{"compound": "Pca2_1 HfO2 (001) slab in vacuum (6 cation layers)", "system": "polar c axis, 1 O replaced by 2 Cl apiece on each surface per 26 Å² cell, faces labeled by the as-cut polarization", "method": "r2SCAN+rVV10", "remark": "not checked against measurements; the film left that phase as it relaxed, and what it became depends on the search", "layer-averaged bond length for cation layer 1 (layer 1 at the positive polar face) [Å]": 2.155, "layer-averaged bond length for cation layer 2 (layer 1 at the positive polar face) [Å]": 2.108, "layer-averaged bond length for cation layer 3 (layer 1 at the positive polar face) [Å]": 2.113, "layer-averaged bond length for cation layer 4 (layer 1 at the positive polar face) [Å]": 2.110, "layer-averaged bond length for cation layer 5 (layer 1 at the positive polar face) [Å]": 2.106, "layer-averaged bond length for cation layer 6 (layer 1 at the positive polar face) [Å]": 2.159}
{"compound": "slab model of the antipolar orthorhombic Pbca ZrO2 (010) surface (free-standing, 2 cation layers)", "system": "indices based on a 10.1 × 5.3 × 5.1 Å unit cell, bare surfaces", "method": "r2SCAN+rVV10", "remark": "not checked against measurements; the film left that phase as it relaxed, and what it became depends on the search", "mean nearest-neighbor cation–anion distance in cation layer 1 from the surface (two-face average) [Å]": 2.062}